DFT results

TaKF₆ (P4₂/mcm), in the AgTaF₆ lattice | HSE | calculated smallest valence-to-conduction band gap at the same k-point: 8.579 eV